First-principles data

r²SCAN+rVV10 predicts that Rb4HI3 (#13) has a nearest neighbours (Rb–H) of 3.26 Å and a nearest neighbours (Rb–I) of 3.50 Å.
DFT (r2SCAN) gives SrNi2Sb2 (#139) an energy of formation of -0.56 eV per atom.
DFT (r2SCAN) gives BeCdGe2As4 (I-4) a bulk over shear modulus of 1.64, a longitudinal sound speed of 4.85 km/s, a transverse sound speed of 2.82 km/s, a mean sound speed of 3.12 km/s, a Debye temperature of 330 K and a minimum lattice thermal conductivity of 0.73 W/(m K).
DFT (r2SCAN) predicts that RuRhSi2 (#8) has a unscreened plasma energy of free electrons of 4.07 eV, a least unscreened plasma energy over polarisations of 2.73 eV, a lowest plasmon of 23.10 eV, a sunlight absorbed by an opaque piece of 52 %, a daylight through a 10 nm film of 26 % and a width of hyperbolic range of 0.00 eV.
DFT (r2SCAN) gives YbPdGa (#62) an electrons per atom (filled shells, Ga 4s) of 1.1, a band centre from the Fermi level (filled shells, Ga 4s) of -6.58 eV, an electrons per atom (filled shells, Ga 4p) of 2.1 and a band centre from the Fermi level (filled shells, Ga 4p) of -2.61 eV.
DFT (r2SCAN) gives Cu2TiSn (#194) a quadrupole coupling size (Ti) of 0.670 MHz, a highest NQR line (Ti) of 0.144 MHz, a field gradient Vzz (Sn) of 4.61 ×10²¹ V/m² and a field gradient's asymmetry (Sn) of 0.00.
r²SCAN+U predicts that CuFe2F8·2H2O (#15) has a nearest neighbours (O–H) of 0.98 Å, a nearest neighbours (H–F) of 1.75 Å, a nearest neighbours (Cu–F) of 1.89 Å and a nearest neighbours (Fe–F) of 1.91 Å.
r²SCAN+rVV10 predicts that Cu2TaSe4 (#111) has a net spin moment (with spin-orbit coupling) of 0.66 μB per formula unit.
DFT (r2SCAN) gives La4YIn5 (#123) an electrons per atom (filled shells, In 5s) of 1.2, a band centre from the Fermi level (filled shells, In 5s) of -5.45 eV, an electrons per atom (filled shells, In 5p) of 2.0 and a band centre from the Fermi level (filled shells, In 5p) of -1.60 eV.
DFT (r2SCAN) gives Ca6Cu2Zn (#71) a volume of 29.4 Å³ per atom.
DFT (r2SCAN) gives Fr3Cm(PO4)2 (#164) a volume of 19.0 Å³ per atom.
DFT (r2SCAN) predicts that MgRh2Pt (#74) has an energy of formation of -0.40 eV per atom.
hybrid DFT (HSE06) gives YInSeS (#160) a calculated band gap of 1.42 eV.
DFT (r2SCAN) gives V6GaSn (#200) an interband ε2 (3 eV) of 20 and an interband ε2 (5 eV) of 9.1.
DFT (r2SCAN) predicts that FeNiRh (#107) has a plasma frequency of 5.25 eV, a rms Fermi velocity of 3.43 ×10⁵ m/s, a resistivity times mean free path of 11.2 ×10⁻¹⁶ Ω m², a lowest plasma frequency of 5.13 eV, a highest plasma frequency of 5.48 eV and a resistivity times mean free path along best axis of 10.8 ×10⁻¹⁶ Ω m².
DFT (r2SCAN) predicts that CeReH9 (#194) has a plasma frequency of 0.60 eV, a rms Fermi velocity of 0.81 ×10⁵ m/s, a resistivity times mean free path of 124 ×10⁻¹⁶ Ω m², a lowest plasma frequency of 0.47 eV, a highest plasma frequency of 0.80 eV and a resistivity times mean free path along best axis of 75.2 ×10⁻¹⁶ Ω m².